Q: What does ωB97X-D3(BJ) give for gaseous [(LiF)2]⁺ (doublet, cation of: lithium fluoride dimer)?
A: The Li–Li interatomic distance is 3.147 Å and the shortest Li–F interatomic distance is 1.845 Å.

Q: What does ωB97X-D3(BJ) give for gaseous [(LiI)2]⁻ (doublet, rearranged, anion of: lithium iodide dimer)?
A: The Li–Li interatomic distance is 4.058 Å and the shortest Li–I interatomic distance is 2.471 Å.

Q: What does ωB97X-D3(BJ) give for gaseous [(LiCl)2]⁻ (doublet, rearranged, anion of: lithium chloride dimer) (remark: the ion is at best metastable)?
A: The Li–Li interatomic distance is 3.893 Å and the shortest Li–Cl interatomic distance is 2.114 Å.

Q: What does ωB97X-D3(BJ) give for gaseous [(LiBr)2]⁺ (doublet, cation of: lithium bromide dimer)?
A: The Li–Li interatomic distance is 3.778 Å and the shortest Li–Br interatomic distance is 2.438 Å.